rhombohedral Ga3O6Sc (space group R-3)
functional: HSE06+BSE
n_BSE(589 nm): 2.133

tetragonal AuCa2NRh (space group P4/mmm)
functional: r²SCAN+D3(BJ)-ATM
formation energy per atom: -0.83 eV atom⁻¹

L12 Pt3Sn (space group Pm-3m), (001) plane strained biaxially by -2%
functional: rev-vdW-DF2
remark: without LO-TO splitting
highest optical phonon frequency at Γ: 179 1/cm

BSCl (space group P21/m)
functional: evGW@r²SCAN
calculated band gap Eg: 5.08 eV

trigonal CaF6InV (space group P312), -2.25% axial strain along [0001] at fixed cross-section
functional: HSEsol
largest atomic spin magnetic moment: 1.643 Bohr magnetons
strain energy per atom: 0.831 meV/atom
longitudinal stress in uniaxial tension (+) or compression (−): -0.668 GPa

cubic F6ScY (space group Fm-3m)
functional: DFT-LDA
cell volume per atom: 17.4 Å3/atom

monoclinic Ag2AsGe4Sb5 (space group Cm)
functional: GGA-PBEsol
lowest optical phonon frequency at Γ (imaginary shown as negative): 33.37 1/cm

orthorhombic AsNb4P3 (space group Pmm2), (001) plane strained biaxially by -3%
functional: r2SCAN meta-GGA
lattice parameter a: 3.259 Å
b-axis lattice constant: 3.276 Å
c-axis lattice parameter: 11.89 Å
volumetric mass density: 7.056 g/cm^3
avg. NN distance rNN: 2.521 Å
minimum distance from P to its nearest neighbors: 2.512 Å

cubic CaCr4MnSe8 (space group F-43m), -1% uniaxial strain parallel to [111]
functional: r²SCAN+rVV10
net magnetization: 1.21 μ_B/atom

rhombohedral F6SrTi (space group R-3m)
functional: DFT-LDA
cell volume per atom: 12.1 Å3/atom

hexagonal OsSiZr (space group P-62m)
functional: GGA-PBEsol
DOS within ~0.2 eV of EF: 0.468 states/eV per atom
VRH shear modulus G: 118.9 GPa
isotropic Young's modulus in the Voigt–Reuss–Hill (VRH) scheme: 303.6 GPa
C11: 398.5 GPa
C12: 135.2 GPa
C13: 171.2 GPa

tetragonal Al2HfMn3 (space group P4/mmm), +1.8% shear, axes [100] and [001]
functional: AM05
DOS within ~0.2 eV of EF: 1.054 states/eV per atom
spin polarization near EF: -38.04 %
largest atomic spin magnetic moment: 2.777 Bohr magnetons